Simulation summary

Task: estimate the r2SCAN+rVV10 result for the reaction MoCp2H2 → MoH2(C5H5)* + C5H5* (MoCp2H2 = bis(cyclopentadienyl)dihydridomolybdenum) at a full inhibitor layer of aniline (bound by aniline → C6H6N* + ½ H2; 4.5 per nm²) on pristine (100) surface of TiN (simulation cell cross-section 1.78 nm²) (remark: not checked against measurements; from a constrained structure, not a true saddle; the inhibitors move aside, over an unknown barrier).
Answer: transition-state energy referenced to the reactants at infinite separation 3.99 eV and increase in TS energy caused by the inhibitor, relative to the uninhibited surface, each at its best site 6.06 eV

Q: What does r2SCAN+rVV10 give for a substrate-free HfO2 film with a thickness of 8 cation layers, cut parallel to the (011) plane of the polar Pca21 crystal (c-axis polarization, 1×2 surface periodicity, positive face gaining and negative face losing 1 O²⁻ per 74 Å²) (remark: not checked against measurements)?
A: The polar displacement in the middle of the film as a fraction of the bulk value, along the bulk displacement direction is 112 %, the absolute in-plane polar displacement of the cations with respect to the anions at mid-film is 0.233 angstrom and the polar displacement of cations relative to anions at the film center, toward the positive surface is 0.222 angstrom.